Calculated properties

- rhombohedral Rb4PtPdF12 (space group R-3m): SCAN (remark: doubtful: it includes the strain energy of another functional's geometry) heat of formation -2.4 eV/atom
- monoclinic TiWGe2Si2 (space group C2): PET-OMat-S (machine-learned potential) heat of formation -0.3 eV/atom
- PbCaVO4 (space group I4mm): PET-OMat-S (machine-learned potential) atomic volume 13 A^3/atom
- Ge4SSe2Te (space group Pm), +3% uniaxial strain along [001]: LDA electron effective mass m* 0.25 m₀
- hexagonal ReSeO6 (space group P6/mmm), at 4.5 GPa: LDA lattice constant a 7.107 angstrom, c 7.408 angstrom, density 5.552 g/cm^3, mean nearest-neighbour distance 1.846 angstrom, min. O–1NN distance 1.820 angstrom, largest O–ligand distance in the first coordination shell 1.885 angstrom
- monoclinic GaAl4As5 (space group Cm): MACE-MPA-0 (machine-learned potential) atomic volume 23 A^3/atom
- orthorhombic TiTa2Al9 (space group Fmmm), +1.5% biaxial strain in the (001) plane, other dimensions held: EAM (force field) (remark: without LO-TO splitting) ω_max(Γ) 299 1/cm
- orthorhombic InSe (space group Pnnm), on the lattice of InS: MACE-MPA-0 (machine-learned potential) G_Hill 14.82 GPa, Young's modulus (Voigt–Reuss–Hill average) 40.36 GPa, isotropic Poisson ratio (VRH) 0.362, longitudinal acoustic velocity (polycrystalline average) 3.256 km s⁻¹, polycrystalline transverse sound velocity 1.515 km s⁻¹, θD from the mean sound velocity 173.9 K [experiment: unstrained InSe (hexagonal): Debye temperature 190 K]
- monoclinic Li2TaNbO6 (space group C2/m), -2.4% uniaxial strain along [100]: GGA-PBEsol lattice constant a 4.918 angstrom, b-axis length 9.688 angstrom, c 10.08 angstrom, density 5.425 g/cm^3, mean nearest-neighbour distance 1.968 angstrom, min. Nb–1NN distance 1.933 angstrom
- rhombohedral FeCo (space group R-3m), on the lattice of FePd: PW91 magnetization M 2.2 Bohr magnetons per atom [experiment: unstrained FeCo (Pm-3m): saturation moment per atom 2.5 μB (0 K)]
- cubic Ba2ZrTiO6 (space group Fm-3m): r²SCAN density 6.150 g/cm^3, mean nearest-neighbour distance 2.183 angstrom, lattice constant a 8.196 angstrom, d_min(Ti–any atom) 1.990 angstrom
- tetragonal HfZr2Se6 (space group I4/mmm): GGA-PBEsol (remark: doubtful: it includes the strain energy of another functional's geometry) heat of formation -1.0 eV/atom
- rhombohedral Ca3GdNiO6 (space group R-3c): PBE+U atomic volume 13 A^3/atom
- Nb2W2Se5Te3 (space group Pm): r2SCAN+D3(BJ) average distance from the W site to its 6 nearest neighbors 2.637 angstrom
- tetragonal Nb2CN (space group P4/mmm): r²SCAN DOS within ~0.2 eV of EF 0.428 states/eV per atom, ⟨vF⟩ 8.201 10⁵ m/s
- Ba3HfNb2O9 (space group P4/mmm): GGA-PBEsol calculated band gap 0.0 eV